r²SCAN+rVV10 predicts that I6 Po1 Rb2 [I4/m] has an energy separation between the two highest valence bands of 0.01 eV.
r2SCAN meta-GGA gives Ca1 Cu2 Mg1 [R3̄m] a shortest Mg–Cu bond length of 2.58 Å and a shortest Ca–Cu bond length of 2.86 Å.